Calculated properties

Task: estimate the r2SCAN+U+rVV10 result for TiV2Cl6 (#163).
Answer: net spin moment 0.00 μB/atom

Task: estimate the GGA-PBE result for Sc4Sb2O (#139).
Answer: net spin moment 0.00 μB/atom

Task: estimate the r2SCAN+D3 result for BaLaO2Br (#63).
Answer: net spin moment 0.00 μB/atom

Task: estimate the r2SCAN meta-GGA result for Co2NbSi (#225).
Answer: net spin moment 0.73 μB/atom

Q: What does r2SCAN meta-GGA give for KCu3O2(AsO4)2 (C2/m)?
A: The net spin moment is 0.12 μB/atom.

Task: estimate the r2SCAN+rVV10 result for ordered TaSe0.5S1.5 (#187).
Answer: net spin moment 0.23 μB/atom

Task: estimate the r2SCAN meta-GGA result for Mn2(OH)3I (#11).
Answer: net spin moment 0.00 μB/atom

Q: What does r2SCAN meta-GGA give for Mn2Co4GaSn (#123)?
A: The net spin moment is 1.22 μB/atom.

Task: estimate the r2SCAN meta-GGA result for TiNi4Te (#216).
Answer: net spin moment 0.33 μB/atom

Q: What does r2SCAN+U give for LiNiIrO4 (#74)?
A: The net spin moment is 0.00 μB/atom.

Q: What does vdW-DF3-opt2 give for Ge2SbTe2 (R3m)?
A: The net spin moment is 0.00 μB/atom.

Task: estimate the GGA-PBE result for Gd2Ni (#62).
Answer: net spin moment 0.00 μB/atom